DFT results

* amorphous phase of InGaZnO₄ (3 K/ps quench), O atom (bonded to 1 In, 1 Ga and 2 Zn; 3.44 Å from the defect) at an O vacancy (charge +2; the missing O was bonded to 2 Ga and 1 Zn; nearest metals Ga at 1.9 Å, Zn at 1.9 Å, Ga at 2.0 Å, Zn at 3.2 Å and Zn at 3.3 Å): r2SCAN (remark: such values missed their lab check; a learned potential made the glass) ¹⁷O C_Q 2.69 MHz, asymmetry ηQ of the quadrupole coupling tensor 0.89
* α-cristobalite SiO2(101) with 4.9 single silanols per nm², surface O atom (bonded to Si, and to Hf of the adsorbate; 0.3 Å below the adsorbate-free surface's top heavy atom) beside the adsorbed product of the step O-Hf(NEt2)3* → O-HfH(NEt2)2* + EtN=CHMe (earlier: Hf(NEt2)4 binds at O-H and loses NEt2 as HNEt2), coverage 0.61 per nm²: r2SCAN on r2SCAN+rVV10 geometries (remark: the product may have lower forms) net Bader charge of the oxygen atom in the ground state -1.48 e, Bader charge of O with the core hole (hole charge included) -0.84 e